* Th8Tc15Si16 (P-4m2, tetragonal), spin polarization neglected: r2SCAN E_f -0.67 eV atom⁻¹
* ordered In0.5Ga0.5As (Pna21, orthorhombic): HSE06 theoretical direct gap Eg^dir 0.90 eV, theoretical energy gap including spin-orbit interaction 0.78 eV [lab value: In0.5Ga0.5As (alloy, F-43m): band gap = 0.72 eV (polycrystal, 300 K, direct, n = 5e16 to 2.5e18 cm-3, photoconductivity)]
* ZrTaRu2 (Fm-3m, cubic), (211) surface: r2SCAN+rVV10 E_vac − EF 3.92 eV
* Rb31Ga(BF4)2Br24Cl6 (R3m, rhombohedral): r2SCAN+rVV10 bulk modulus B 16 GPa
* NaY2Te4 (R-3m): r2SCAN+rVV10 ρ 5.15 g/cm3, cohesive energy 4.22 eV atom⁻¹, total DOS at the Fermi energy 0.469 per eV per atom
* Zn3CoSe4 (P-4m2): r2SCAN mean atomic volume 22.4 Å³/atom
* Na2Ca(O2)2 (I-42d, tetragonal): r2SCAN self-trapping energy of the hole polaron 1.19 eV, separation between the STH level and the top of the valence band 2.61 eV
* ordered Hg0.25Zn0.75Te (I-42m, tetragonal), H at an interstitial site (H_i): r2SCAN, against HSE06's band edges donor transition level below the conduction band minimum 0.50 eV, energy of the defect's acceptor level (E_VBM = 0) 1.05 eV, depth of the defect's deepest level from the nearer band edge 0.50 eV, formation energy of H_i⁺ at the VBM 1.04 eV
* Nb16Sn5C12 (P-6m2, hexagonal): r2SCAN+rVV10 ρ 8.11 g/cm3, energy relative to competing phases 38 meV atom⁻¹, cohesive energy 7.18 eV atom⁻¹, total DOS at the Fermi energy 0.44 per eV per atom
* Ti2Ni4Pd5Al (P4/mmm, tetragonal): LDA E_f -0.60 eV atom⁻¹
* LiLa2AgO4 (P4/mmm, tetragonal): r2SCANh E_f -2.61 eV atom⁻¹
* Sr16PdSn7O32 (P-1, triclinic): r2SCANh E_f -2.56 eV atom⁻¹
* AgAu2TaSe4 (P-42m, tetragonal), (001) surface: r2SCAN+rVV10 γ_surf 0.42 J/m²
* Sr2P2S6 (P21/c, monoclinic): r2SCAN+rVV10 E_f -1.34 eV atom⁻¹
* SrNdAlGeO6 (C2/c, monoclinic): r2SCAN (remark: 4f moments left out) net magnetization 0.00 μB/atom
* Ti20V3O48 (Cm, monoclinic): r2SCAN+U rigidity modulus 99 GPa, Young's modulus (Y) 254 GPa
* CaB2C2 (P4/mbm): r2SCAN rigidity modulus 95 GPa, Young's modulus (Y) 234 GPa
* Mg3Zn12GeF32 (C2, monoclinic): DD-r2SCANH with spin-orbit coupling theoretical bandgap energy 7.15 eV
* Ba4WO7 (C2/c, monoclinic), (11-2) surface: r2SCAN γ_surf 0.65 J/m²
* RbSmS2 (R-3m, rhombohedral), start: r²SCAN: GW (G0W0@r2SCAN) (remark: 4f levels left out) theoretical bandgap energy 4.01 eV
* MgCoCrO4 (P4122, tetragonal): HSE06 theoretical direct gap Eg^dir 1.81 eV
* ThMo2O8 (P21/c), (001) surface: r2SCAN γ_surf 0.46 J/m²
* HoInS2 (R-3m): HSE06 (remark: 4f levels left out) theoretical direct gap Eg^dir 2.59 eV, theoretical energy gap including spin-orbit interaction 1.43 eV
* Ba6CaNi2W3O18 (I4/m, tetragonal): r2SCAN net magnetization 0.00 μB/atom